Simulation summary

| formula | symmetry | method | result | measured |
|---|---|---|---|---|
| N3SbZr4 | P6_3/mmc, No. 194 | r2SCAN | crystallographic density D_x 7.52 g/cm³; cohesive energy per atom 6.51 eV/atom; total density of states (TDOS) at E_F 0.411 per eV per atom | - |
| O16Ru8Sr3 | P-1, No. 2 | r2SCAN | crystallographic density D_x 6.05 g/cm³; ΔE vs. competing phases 126 meV per atom; cohesive energy per atom 5.23 eV/atom; total density of states (TDOS) at E_F 0.17 per eV per atom | - |
| Ni6RuZn | P4/mmm, No. 123 | r2SCAN | crystallographic density D_x 9.54 g/cm³; ΔE vs. competing phases 34 meV per atom; cohesive energy per atom 4.49 eV/atom; total density of states (TDOS) at E_F 0.60 per eV per atom | - |
| O9RbTaY4 | P2_1/m, No. 11 | r2SCAN+rVV10 | crystallographic density D_x 5.94 g/cm³; ΔE vs. competing phases 38 meV per atom; cohesive energy per atom 7.03 eV/atom | - |
| Ti2CoBeAl2 | Cmcm | r2SCAN | crystallographic density D_x 4.45 g/cm³; ΔE vs. competing phases 72 meV per atom; cohesive energy per atom 4.56 eV/atom; total density of states (TDOS) at E_F 0.67 per eV per atom | - |
| As2BaIr | C2/m, No. 12 | r2SCAN | crystallographic density D_x 8.65 g/cm³; ΔE vs. competing phases 46 meV per atom; cohesive energy per atom 4.57 eV/atom; total density of states (TDOS) at E_F 0.39 per eV per atom | - |
| AlBe3CuO5 | P3m1, No. 156 | r2SCAN | crystallographic density D_x 4.10 g/cm³; ΔE vs. competing phases 5 meV per atom; cohesive energy per atom 6.01 eV/atom | - |
| C4ScTaW2 | Pmmn, No. 59 | r2SCAN | crystallographic density D_x 12.25 g/cm³; ΔE vs. competing phases 20 meV per atom; cohesive energy per atom 7.78 eV/atom; total density of states (TDOS) at E_F 0.09 per eV per atom | - |
| CuNi2Ta | C2/m, No. 12 | r2SCAN | crystallographic density D_x 11.97 g/cm³; ΔE vs. competing phases 20 meV per atom; cohesive energy per atom 5.51 eV/atom; total density of states (TDOS) at E_F 0.38 per eV per atom | - |
| BeO | Pm-3n | r2SCAN | crystallographic density D_x 2.49 g/cm³; cohesive energy per atom 6.18 eV/atom | BeO (P63mc): cohesive energy = 282.8 kcal/mol; BeO (wurtzite, P63mc): density = 3.01 g/cm³ (X-ray density) |
| F4OZn5 | I4_1/amd, No. 141 | r2SCAN | crystallographic density D_x 3.69 g/cm³; ΔE vs. competing phases 249 meV per atom; cohesive energy per atom 3.00 eV/atom | - |
| Au4BaK2 | R-3m, No. 166 | r2SCAN+rVV10 | crystallographic density D_x 6.84 g/cm³; ΔE vs. competing phases 36 meV per atom; cohesive energy per atom 3.21 eV/atom; total density of states (TDOS) at E_F 0.33 per eV per atom | - |